an intermediate of the gas-phase ligand exchange ReCl5 + AlI3 → ReCl4I + AlClI2, triplet, with both the old and the new bonds | PW6B95-D3(BJ)//ωB97X-D3(BJ) (remark: not checked against measurements; strong spin-orbit coupling is left out) | ΔH(298 K) relative to separated reactants: -101.3 kJ mol⁻¹
borophosphosilicate glass with three B and two P to 14 Si (modelled as Si28B6P4O75), reaction P=O + H2 → P(H)-OH of one molecule with one P=O bond, at one 1.46 Å bond picked as typical, with the attacked P bonded to 4 O, and the double bond's O to 1 P, with the molecule beside it, before it reacts | r2SCAN+rVV10 (remark: the glass is a bond-switching model) | length from the attacked P to the double bond's O: 1.46 angstrom | P–H distance (attacked atom to the molecule's attacking atom): 3.24 angstrom | H···H distance (attacking atom of the molecule to transferred atom): 0.75 angstrom | length from the double bond's O to the transferred H: 2.83 angstrom
Q³ α-cristobalite SiO2(101) surface (4.9 SiOH nm⁻²), band of the Si-O stretch of O bonded to Hf and Si (mixed with the Hf-O stretch of O bonded to Hf and Si; one mode per cell) at the reacting site after the step Hf-O-H* + ZnEt2 → Hf-O-ZnEt* + C2H6 (earlier: HfCl4 binds at O-H and loses Cl as HCl, then H2O replaces the grafted group's Cl with OH, releasing HCl (three times)), cell area 1.6 nm² | rev-vdW-DF2 (remark: not checked against measurements; the product may have lower forms) | integrated IR absorption intensity per cell, polarised along the surface normal: 220 km/mol
Si(100)-(2×1), with one Br on each dimer atom, etch step (*Si)2(*SiBr)SiBr + MeOH(g) → (*Si)2(*SiBr)Si(OCH3) + HBr(g) (MeOH replacing Br), 1.18 nm² cell | RPBE//r2SCAN+rVV10 (remark: not checked against measurements) | ΔE_ads prior to reaction (< 0 when bound): 0.07 eV | E_rxn (non-interacting products minus non-interacting reactants): 0.18 eV | adsorbed product complex energy with respect to the isolated reactants: 0.28 eV | E_des of the gaseous product: -0.11 eV
scandium mononitride in Fm-3m, (211) face, N site 0.03 Å under the highest surface atom, stepped slab, 15.6 Å thick, 6.36 × 7.79 Å² cell | DFT-r2SCAN (remark: may depend on the slab's thickness) | net Bader charge: -1.72 e | shortest N-Sc interatomic distance: 1.988 angstrom
MoF5 + SiH2Cl2 → Mo(SiHCl2)F4 + HF silylation transition state in the gas phase, on the doublet potential energy surface | ωB97X-D3(BJ) | distance between the Mo and F atoms of the bond being broken: 2.14 angstrom | Mo–F Mayer BO (bond being broken): 0.46 | distance between the H and Si atoms of the bond being broken: 1.76 angstrom | H–Si Mayer BO (bond being broken): 0.34 | length of the developing molybdenum–silicon bond: 2.76 angstrom | Mayer bond index for the forming Mo-Si bond: 0.58
perovskite BaTiO3 with 1 K for Ba and 1 Nb for Ti in 8 formula units, one quasi-random cell, stress-free, space group Cm, pseudocubic axes a ≤ b ≤ c, single domain at 0 K and fixed strain | DFT (LDA) (remark: the same calculation in r2SCAN+rVV10 missed its lab check; the cell is polar, so this may be a frozen ferroelectric's response) | directionally averaged static relative permittivity εr: 77.5 | a-axis static dielectric constant: 76.8 | static relative permittivity along the b axis: 77.8 | static dielectric tensor component εcc: 77.8
a free-standing (110) film of 6 cation layers cut from tetragonal (P42/nmc) ZrO2, indexed on a 3.6 × 3.6 × 5.2 Å cell, with 1 HF taken up on each face per 26 Å² cell | r2SCAN on r2SCAN+rVV10 geometries (remark: not checked against measurements; the bare film is only metastable; it may have no barrier to the lower form; only metastable) | adsorption energy per HF relative to the bare film (negative if favorable): -2.296 eV
amorphous HfOF2, reaction Hf* + F* + HNMe2(g) → Hf(NMe2)* + HF(g) at a top Hf atom (originally bonded to 6 F), 1.39 nm² surface cell | RPBE//r2SCAN+rVV10 (remark: not checked against measurements; one site of one small amorphous model) | ligand uptake energy (negative = exothermic): 1.76 eV
the reaction CH2CCHC(CH2)O* → CH2C(O)CHCCH* + H* on Al/Ru-terminated RuAl(110) | rev-vdW-DF2 (remark: not checked against measurements) | ΔE_rxn (species adsorbed separately): -0.38 eV
first transition state in the aqueous cleavage of the Si-N bond of Si(SiH3)2(NH2)-NHSiH3 (a cluster model of silicon-rich nitride) by OH⁻, 3 further explicit waters, etchant at 1 mol/L, associative path; at this point: Si-O forms | B3LYP-D4/C-PCM | Si–N distance to the leaving group: 1.735 angstrom | magnitude of the imaginary vibrational frequency: 84 cm-1 | r(Si–O, forming): 2.569 angstrom | angle θ between the incipient bond and the bond to the leaving group (LG): 77 deg
SiH2I2 adsorbed on Si-terminated CoSi2(111) precovered with 1.3 iPr-amd per nm², 1.49 nm² cell, iPr-amd: N,N'-diisopropylacetamidinate | rev-vdW-DF2 (remark: this method missed its lab check on clean surfaces; the clean surface's cell may differ in width) | coverage-induced change in adsorption energy from the clean surface (positive if weaker): 0.00 eV
Ti in P63/mmc, Cd migration by the vacancy mechanism, on Ti's site, paired with a vacancy of Ti | DFT-r2SCAN (remark: a structure wasn't relaxed in its final electronic state) | local magnetic moment on Cd in the transition state: 0.02 μ_B | relaxation volume at the saddle point: -3.0 Å3 | minimum Cd-Ti distance at the transition state: 2.69 angstrom
thermal ALD of Co on Co(0001) from Co(EtCp)2, then chd, doses: 10 Pa for 2 s then 100 Pa for 10 s, with 5 s purges, chd: 1,3-cyclohexadiene | a mean-field microkinetic model on RPBE//rev-vdW-DF2 (worse than guessing on published processes) (remark: this model missed its lab check; the model has no sink for the precursor's carbon, so any that stays limits growth; saturation is unsure, as dense layers rebuild the surface; no growth of Co; that may be false, as this functional puts deposition too far uphill) | net Co GPC at 100 °C: 0.00 atoms/nm² | net Co GPC at 200 °C: 0.00 atoms/nm²
alpha-gallium(III) nitride, complex formed by an oxygen substitutional on nitrogen and a lithium substitutional on gallium, spin magnetic moments of 2 and 1 μB in charge states +1 and 0, respectively | DD-r2SCAN (remark: from an extrapolated curve; such values missed their lab check) | ΔE_rel at q = +1, initial geometry q = 0: 0.59 eV | S (q = +1, from the q = 0 geometry): 15
SiO2/Si(001) stack (structure 2), interstitial H (charge +1; 0.3 Å into the Si from the interface; nearest its centre are H at 0.0 Å, Si at 1.7 Å and Si at 1.7 Å) in a stack | PBEsol on HSE06 geometries (remark: atoms' shifts narrowly missed their lab check; one small model of the interface) | defect-induced Si 2p XPS binding energy shift in the initial-state approximation for the one atom of the lower-valued of 2 types located 1.7 Å from the center of the defect: 0.94 eV | defect-induced Si 2p BE shift without final-state effects (one atom 1.7 Å from the defect center, higher signed value of the 2 site types there): 1.02 eV | defect-induced initial-state O 1s binding-energy shift averaged over 2 atoms 2.6 Å from the defect center: 0.80 eV | defect-induced initial-state Si 2p core-level shift for one atom 2.9 Å from the defect center: 0.40 eV | defect-induced initial-state O 1s binding-energy shift averaged over 2 atoms 3.0 Å from the defect center: 0.40 eV | defect-induced initial-state Si 2p core-level shift for one atom 3.1 Å from the defect center: 0.60 eV
amorphous In-Ga-Zn oxide (In:Ga:Zn = 1:1:2), H atom (neighbours Zn at 1.63 Å (which has 3 O), Zn at 1.82 Å (3 O); nearest O at 2.77 and 2.79 Å) at an O vacancy holding one H (charge 0; as H on metal; the missing O was bonded to 1 In and 2 Zn; nearest metals Zn at 1.7 Å, Zn at 2.0 Å, In at 2.3 Å, Zn at 3.0 Å and Zn at 3.1 Å) | HSE06 on r2SCAN geometries (remark: not checked against measurements; a learned potential made the glass; this form is never the stable one in HSE06) | one-third of the trace of the ¹H hyperfine tensor: 35.2 MHz | A_min(¹H) (hyperfine principal value of smallest magnitude): 32.2 MHz | middle eigenvalue of the ¹H hyperfine matrix (ordered by magnitude): 32.9 MHz | principal value of A(¹H) with the largest magnitude: 40.3 MHz
bare Al(111), C atom (in C2H6Al; bonded to 3 H and Al; one of 2 alike) of the adsorbed product of the step AlHMe2 → AlMe2* + H*, coverage 0.91 per nm² | r2SCAN ΔSCF on r2SCAN+rVV10 geometries (remark: not checked against measurements; the product may have lower forms) | core-level C 1s binding-energy shift (relative to C bonded to 3 H and Al in gaseous AlHMe2, after adding the adsorbate-free surface's work function): -2.27 eV | initial-state part of the C 1s shift (relative to C bonded to 3 H and Al in gaseous AlHMe2, after adding the adsorbate-free surface's work function): 0.05 eV | final-state (screening) part of the C 1s shift (relative to C bonded to 3 H and Al in gaseous AlHMe2, after adding the adsorbate-free surface's work function): -2.32 eV
amorphous Al2O3 capacitor with Mo(110) electrodes and 6.2 excess O atoms per nm², Mo atom (bonded to 1 O at 2.47 Å, 1 Cl at 2.48 Å and 9 Mo at 2.53 to 3.23 Å; bonded to the added Cl; in the electrode's outer plane) at interstitial Cl (2.2 Å into the amorphous Al2O3 from the electrode's outer plane) in a stack | PBEsol ΔSCF on r2SCAN geometries (remark: atoms' shifts narrowly missed their lab check; one small model of the interface; the stack has a lower, rebuilt form; includes a wider rearrangement of the stack) | Mo 3d5/2 BE (vs. EF, calibrated to one measured line): 227.99 eV | Mo 3d XPS chemical shift from the mean line of the electrode interior in the defect-free stack: -0.14 eV | Mo 3d binding energy shift due to initial-state effects, relative to the line averaged over the electrode interior before the defect is introduced: 0.03 eV | final-state contribution to the Mo 3d core-level shift relative to the mean line inside the electrode without the defect: -0.17 eV
the gas-phase addition MoO2(acac)2 + HCHO → Mo(HCOO)(acac)2(OH), acac: acetylacetonate | transition-state theory with Eckart tunneling on r2SCAN-D4//ωB97X-D3(BJ) (remark: not checked against measurements; needs a change of spin, so may be far slower; may be far slower at low pressure; a path in another spin may be far faster) | triplet-channel log₁₀[k∞(100 °C)/(cm³ molecule⁻¹ s⁻¹)]: -42.9 | triplet-channel log₁₀[k∞(200 °C)/(cm³ molecule⁻¹ s⁻¹)]: -36.7 | triplet-channel log₁₀[k∞(300 °C)/(cm³ molecule⁻¹ s⁻¹)]: -32.7 | triplet-channel log₁₀[k∞(400 °C)/(cm³ molecule⁻¹ s⁻¹)]: -29.8
reaction 2 Ni(CH2CHCH2)2(g) + 13/2 [AlH(CH3)2]2(g) → Ni2Al3(s) + 4 Al(CH2CHCH2)(CH3)2(g) + 6 Al(CH3)3(g) + 13/2 H2(g) | ωB97M(2) with measured sublimation enthalpies and rev-vdW-DF2's formation energy of the solid (remark: the same calculation in ωB97M-V missed its lab check) | enthalpy of reaction at 298 K: 1.83 eV
gaseous Se(NHMe)2, name: bis(methylamido)selenium | binary-encounter-Bethe (BEB) theory on G0W0 levels//ωB97X-D3(BJ) (remark: not checked against measurements) | Maxwellian electron-impact ionization rate coefficient at Te = 2 eV: 6.8e-16 m³/s | Maxwellian electron-impact ionization rate coefficient at Te = 3 eV: 4.5e-15 m³/s | Maxwellian electron-impact ionization rate coefficient at Te = 5 eV: 2.5e-14 m³/s | Maxwellian electron-impact ionization rate coefficient at Te = 10 eV: 1.2e-13 m³/s
clean InP(001)-2×4 with mixed dimers, reaction GeH4(g) → GeH3* + H* (dissociative adsorption; GeH3 goes to the In atom and H to the P atom) at the two atoms of one dimer (bare In and bare P), 2.77 nm² cell | r2SCAN+rVV10 | length of the new germanium–indium bond in the reaction product: 2.60 angstrom | length of the new hydrogen–phosphorus bond in the reaction product: 1.42 angstrom
clean Cu(110), band of the Mo-Cl stretch of Cl bonded to Cu and Mo (one mode per cell) at the reacting site after the step MoO2Cl2 → MoO2Cl* + Cl*, cell area 1.1 nm² | r2SCAN+rVV10 (remark: the product may have lower forms) | average length of the stretching bonds: 2.364 angstrom | longitudinal Cartesian force constant between the bonded atoms: 8.7 eV/Å² | relative contribution of the named vibration to the band: 71 %